Calculated properties

Compound, System, Theory, Remark, Result
reaction Rh(acac)(cod)* → Rh(cod)* + acac* on Rh(211) precovered with 11.2 B per nm², "1.78 nm² cell, acac: acetylacetonate, cod: 1,5-cyclooctadiene", harmonic transition-state theory on rev-vdW-DF2, "this method missed its lab check on clean surfaces' barriers; may be too fast, as any rise to the separated fragments isn't counted", log10 of the reaction probability per collision from the gas (300 °C) 0.0
reaction Al(CH3)3* → Al(CH3)2* + CH3* on Al/Ni-terminated NiAl(110) precovered with 1.2 dmap per nm², "1.64 nm² cell, dmap: 1-dimethylamino-2-propoxide", harmonic transition-state theory on rev-vdW-DF2, "this method missed its lab check on clean surfaces' barriers; counts from the reactant's rearranged layer; the top may be too high, as its layer is in a higher form than the reactant's; the search may have missed a lower arrangement of the layer; may be too fast, as any rise to the separated fragments isn't counted", "log10 of the reaction probability per collision from the gas (300 °C, if the layer doesn't block it) -0.2"
reaction Ni(dmap)2* → Ni(CH3N(CH3)CHCH(CH3)O)(dmap)* + H* on Ni/Si-terminated NiSi(111) precovered with 3.9 CH3 per nm², "1.54 nm² cell, dmap: 1-dimethylamino-2-propoxide", harmonic transition-state theory on r2SCAN+rVV10//rev-vdW-DF2, "the same calculation in rev-vdW-DF2 missed its lab check on clean surfaces' barriers; the layer rearranges into a higher form than its reference, and a lower one may exist; may be too fast, as any rise to the separated fragments isn't counted", "log10 of the reaction probability per collision from the gas (300 °C, if the layer doesn't block it) 0.0"
dissociation of adsorbed N2H4 into adsorbed NH2NH and H on F-precovered Ir(211) (12.8 F atoms per nm²), 1.09 nm² cell, harmonic transition-state theory on RPBE//rev-vdW-DF2, any barrier to entering the layer is left out, "log10 of the reaction probability per collision from the gas (300 °C, if the layer doesn't block it) 0.0"
the reaction Ti(CH3)2Cp2* → Ti(CH3)2(Cp)* + (Cp)* on Si-terminated C54-TiSi2(111) precovered with 13.2 H per nm², 1.82 nm² cell, harmonic transition-state theory on r2SCAN+rVV10//rev-vdW-DF2, "the same calculation in rev-vdW-DF2 missed its lab check on clean surfaces' barriers; the layer has a lower arrangement that the search missed; the surface itself rearranges; counts from the reactant's rearranged layer; the top may be too high, as its layer is in a higher form than the reactant's; the search may have missed a lower arrangement of the layer; may include a further rebuilding of the surface; a lower path may have been missed; may be too fast, as any rise to the separated fragments isn't counted", "log10 of the reaction probability per collision from the gas (300 °C, if the layer doesn't block it) -15.7"
dissociation of adsorbed CoH(PF3)4 into adsorbed CoH(PF3)3 and PF3 on Si-terminated CoSi2(111) with 4.7 preadsorbed I atoms per nm², 1.49 nm² cell, harmonic transition-state theory on RPBE//rev-vdW-DF2, "only an estimate, as no saddle converged; may be too fast, as any rise to the separated fragments isn't counted", "log10 of the reaction probability per collision from the gas (300 °C, if the layer doesn't block it) -22.9"
reaction Rh(CH2CHCH2)(CO)2* → Rh(CH2CHCH)(CO)2* + H* on Si-terminated MnP-type RhSi(011) (axes b < a < c) precovered with 3.8 CH2CHCH2 per nm², 1.58 nm² cell, harmonic transition-state theory on RPBE//rev-vdW-DF2, "the layer has a lower arrangement that the search missed; the barrier may be far too high, as the path may not begin at the reactant's lowest pose; the barrier may be too low, as DFT didn't follow the whole path; any barrier to entering the layer is left out; may be too fast, as any rise to the separated fragments isn't counted", "log10 of the reaction probability per collision from the gas (300 °C, if the layer doesn't block it) -24.6"
the reaction SiHCl3* → SiCl3* + H* on Si-terminated PtSi(011) (axes b < a < c) precovered with 3.8 CH2CHCH2 per nm², 1.58 nm² cell, harmonic transition-state theory on RPBE//rev-vdW-DF2, "the barrier may be too high, as the path starts above the reactants' lowest state; may be too fast, as any rise to the separated fragments isn't counted", "log10 of the reaction probability per collision from the gas (300 °C, if the layer doesn't block it) -18.0"
conversion of adsorbed (CH3)2NNH2 to adsorbed CH3N(CH2)NH2 plus adsorbed hydrogen on Ru(0001) covered beforehand by 0.6 p-cymene per nm², "1.59 nm² cell, cymene: p-cymene", harmonic transition-state theory on RPBE//rev-vdW-DF2, "any barrier to entering the layer is left out; may be too fast, as any rise to the separated fragments isn't counted", "log10 of the reaction probability per collision from the gas (300 °C, if the layer doesn't block it) -9.4"
CH3CH(CH3)OH* → CH3CH(CH3)O* + H* on Mo(110) precovered with 2.9 (CH3)3CN/nm², 1.75 nm² cell, harmonic transition-state theory on RPBE//rev-vdW-DF2, "any barrier to entering the layer is left out; may be too fast, as any rise to the separated fragments isn't counted", "log10 of the reaction probability per collision from the gas (300 °C, if the layer doesn't block it) -16.7"
Si3H8(ads) → SiH3SiHSiH3(ads) + H(ads) on Me-amd-precovered (3.2 nm⁻²) Co/Si-terminated CoSi(100), "1.56 nm² cell, Me-amd: N,N'-dimethylacetamidinate", harmonic transition-state theory on rev-vdW-DF2, "this method missed its lab check on clean surfaces' barriers; the layer has a lower arrangement that the search missed; the barrier may be far too high, as the path may not begin at the reactant's lowest pose", "log10 of the reaction probability per collision from the gas (300 °C, if the layer doesn't block it) -10.1"
WOCl4* → WCl4* + O* on Si-terminated tetragonal WSi2(112) with 12.1 O/nm² preadsorbed, 1.24 nm² cell, harmonic transition-state theory on r2SCAN+rVV10//rev-vdW-DF2, "the same calculation in rev-vdW-DF2 missed its lab check on clean surfaces' barriers; the barrier may be far too high, as the path may not begin at the reactant's lowest pose; the surface itself rearranges; the layer rearranges into a higher form than its reference, and a lower one may exist; may include a further rebuilding of the surface; may be too fast, as any rise to the separated fragments isn't counted", "log10 of the reaction probability per collision from the gas (300 °C, if the layer doesn't block it) -7.4"